DFT (r2SCAN) predicts that A15 SnV3 ((001) in-plane biaxial strain of +0.5%) has a density of states within about 0.2 eV of the Fermi level of 1.293 states/eV per atom.
revPBE gives CoO in P42/mmc (on the lattice of PdO) a density of states within about 0.2 eV of the Fermi level of 1.306 states/eV per atom, a mean Fermi velocity of 1.431 10⁵ m/s, a spin polarisation near the Fermi level of -43.76 % and a largest spin moment on one atom of 2.143 μB. When unstrained CoO (Fm-3m) is measured, the ordered moment is 3.8 μB (for Co, bulk).
DFT (PBE) predicts that LaYGa2O6 in R32 (+2% uniaxial strain along [0001]) has a computed band gap of 3.8 eV.
PET-OMAD-S (machine-learned potential) predicts that Hg3ZnTe4 in P-4m2 (-1.2% biaxial strain in the (001) plane) has a lowest optical phonon at the zone centre (negative if imaginary) of 12.16 cm⁻¹.
DFT (PBEsol) gives AgCoGdB2 in I-4m2 a density of states within about 0.2 eV of the Fermi level of 0.725 states/eV per atom, a spin polarisation near the Fermi level of -5.69 % and a largest spin moment on one atom of 6.817 μB.
DFT (PBEsol) predicts that Rh5B4 in P63/mmc (-1% [11-20] uniaxial strain) has an energy relative to the unstrained cell of 0.678 meV/atom and a uniaxial stress, positive in tension of -1.913 GPa.
DFT (PBE) predicts that AlNi4Y in P-6m2 has a volume of 14 Å³/atom.
PBEsol0 gives AlLiCl4 in P-42c a computed smallest direct gap of 7.902 eV.